Calculated properties

Q: What does HSE06 give for Ga6P2As3Sb (P-4m2, tetragonal) (under biaxial strain of +3% in the (001) plane)?
A: The strain perpendicular to the (001) plane is -2.606 %.

Q: What does HSE06 give for CaRuO4 (I41/a, tetragonal) (under biaxial strain of +1% in the (001) plane)?
A: The strain perpendicular to the (001) plane is -0.815 %.

Task: estimate the r2SCAN result for MgCu4P2 (P42/mnm) (-0.8% biaxial strain in the (001) plane).
Answer: strain perpendicular to the (001) plane 0.820 %

Q: What does r2SCAN give for GaAl2P2As (I-4m2) (+3% biaxial strain in the (001) plane)?
A: The strain perpendicular to the (001) plane is -2.832 %.

Q: What does r2SCAN give for Mg2AgAlSe4 (I-42m, tetragonal) (under biaxial strain of +1.6% in the (001) plane)?
A: The strain perpendicular to the (001) plane is -2.398 %.

Q: What does r2SCAN give for Ca2SSe (P4/mmm, tetragonal) (under biaxial strain of +0.75% in the (001) plane)?
A: The strain perpendicular to the (001) plane is -0.253 %.

Q: What does r2SCAN give for Li6S2Se (I4/mmm, tetragonal) (under biaxial strain of +1.5% in the (001) plane)?
A: The strain perpendicular to the (001) plane is -0.664 %.

Task: estimate the r2SCAN result for RbK2H2F (I4/mmm, tetragonal) (under biaxial strain of +0.75% in the (001) plane).
Answer: strain perpendicular to the (001) plane -0.271 %

Task: estimate the r2SCAN result for ScGaAl2N4 (P-42m, tetragonal) (under biaxial strain of +1.5% in the (001) plane).
Answer: strain perpendicular to the (001) plane -1.861 %

Task: estimate the r2SCAN result for SrFeCoSi2 (I-4m2, tetragonal) (under biaxial strain of +0.75% in the (001) plane).
Answer: strain perpendicular to the (001) plane -0.717 %

Q: What does r2SCAN give for CdZnSnSe4 (I-4) (-1% biaxial strain in the (001) plane)?
A: The strain perpendicular to the (001) plane is 1.095 %.

Task: estimate the r2SCAN result for θ-MnN (I4/mmm, tetragonal) (under biaxial strain of +2.4% in the (001) plane).
Answer: strain perpendicular to the (001) plane -1.109 %

Q: What does r2SCAN give for YSc2InN4 (P4mm, tetragonal) (under biaxial strain of +2.25% in the (001) plane)?
A: The strain perpendicular to the (001) plane is -1.556 %.

Task: estimate the r2SCAN result for Pb5C4Ge (I-4m2, tetragonal) (under biaxial strain of +0.5% in the (001) plane).
Answer: strain perpendicular to the (001) plane -0.485 %

Task: estimate the r2SCAN result for ZrIn3 (I4/mmm, tetragonal) (under biaxial strain of +1.2% in the (001) plane).
Answer: strain perpendicular to the (001) plane -0.727 %

Task: estimate the r²SCAN+D3(BJ) result for TaNb3Se2 (P4mm, tetragonal) (under biaxial strain of +1.5% in the (001) plane).
Answer: strain perpendicular to the (001) plane -1.021 %

Task: estimate the r2SCAN result for LaNi2P2 (I4/mmm, tetragonal) (under biaxial strain of +2% in the (001) plane).
Answer: strain perpendicular to the (001) plane -2.394 %

Q: What does r2SCAN give for Al5As2Sb3 (I-4m2) (+1% biaxial strain in the (001) plane)?
A: The strain perpendicular to the (001) plane is -0.962 %.

Task: estimate the r2SCAN result for BeZn4S5 (I-4m2, tetragonal) (under biaxial strain of -1.2% in the (001) plane).
Answer: strain perpendicular to the (001) plane 1.306 %

Q: What does r2SCAN give for SrCaSb4 (P-1, triclinic) (under biaxial strain of +0.5% in the (001) plane)?
A: The strain perpendicular to the (001) plane is -0.448 %.

Q: What does r2SCAN give for tetragonal AgGaS2 (under biaxial strain of -3% in the (001) plane)?
A: The strain perpendicular to the (001) plane is 4.412 %.

Task: estimate the r2SCAN result for Ga2AlAs3 (I-4m2, tetragonal) (under biaxial strain of +2% in the (001) plane).
Answer: strain perpendicular to the (001) plane -1.811 %

Q: What does r2SCAN give for NiSn4 (I4/mmm, tetragonal) (under biaxial strain of -1.2% in the (001) plane)?
A: The strain perpendicular to the (001) plane is 0.504 %.

Task: estimate the r2SCAN result for InGa2P3 (I-4m2, tetragonal) (under biaxial strain of +1.2% in the (001) plane).
Answer: strain perpendicular to the (001) plane -1.119 %